Simulation summary

## Ta4N5 (#87), Cu hopping between interstitial positions
HSE06 on r²SCAN geometries results
remark: not checked against measurements; a lower path may be missing; a hybrid on so coarse a k-mesh is unreliable in a metal
energy barrier for migration parallel to [001]: 4.25 eV

## Si surface vacancy on CrB-structured LuSi(001) with mixed Lu–Si termination, bulk-terminated surface
RPBE results
remark: the same calculation in r2SCAN missed its lab check on pure metals' adatoms; this ideal face wouldn't be stable in equilibrium
E_m∥, migration barrier in the [100] direction: 1.17 eV
effective diffusion barrier along [100], formation energy plus migration barrier, stoichiometric crystal at 300 °C: 2.09 eV
migration barrier across [100]: 2.03 eV
E_a of diffusion ⊥ [100], formation energy included, stoichiometric crystal at 300 °C: 2.95 eV

## periclase (MgO), vacancy-assisted diffusion of substitutional Sn on Mg sites, path: the lowest for long-range travel, charge 0
hybrid DFT (HSE06) results
remark: not checked against measurements
diffusion barrier: 3.10 eV
ΔV_m (> 0 if the migration barrier rises under compression): 1.9 Å^3
rate of change of the diffusion barrier with equibiaxial tensile strain in the (001) plane, lowest value over orientations: -151 meV/%
dE_m/dε for in-plane biaxial strain, (001) plane (ε > 0 in tension, max. over orientations): 34 meV/%
lowest (signed) strain coefficient of the migration energy among orientations, under uniaxial tension along [110]: -192 meV/%
largest (most positive) strain coefficient of the migration energy among orientations, under uniaxial tension along [110]: 48 meV/%

## CuAu-I ordered GaInAs2 (#115), Ni hopping between interstitial positions, an ordered alloy, path: the lowest for long-range travel, charge 0
DFT-PBEsol results
remark: not checked against measurements
diffusion barrier: 0.44 eV